First-principles data

We ran r2SCAN+rVV10 on the reaction Ca-O + HF → Ca-F + H-O of one molecule with one Ca-O bond in CaMgSi2O6 (amorphous) (at one 2.26 Å bond picked as typical, with the attacked Ca bonded to 6 O, and the leaving O to 1 Si and 3 Ca at angles of 90°, 117° and 127° to the bond, in the product) (remark: a learned potential made the glass; other bonds change too; the molecule falls apart with no barrier; the attacked bond doesn't fully break) and found that its internuclear distance r between the attacked calcium and the leaving oxygen is 2.43 Å, its Ca–F distance (attacked atom to the molecule's F) is 2.56 Å, its F(molecule)–H(transferred) distance is 1.35 Å and its distance d(O–H) between the leaving and transferred atoms is 1.03 Å.